Calculated properties

HSE12s run on Nb-Pd-Au compound Nb9Pd25Au2 (space group #5), dopants far apart finished: D(E) averaged from about 0.4 eV below to about 0.4 eV above E_F = 0.410 states/eV per atom
DFT-HSE06 run on Sr2Pd4As3 (space group I-4m2), (100) surface, 8.5 Å film (remark: doubtful: it includes the strain energy of another functional's geometry) finished: E_surf = 1.02 J/m2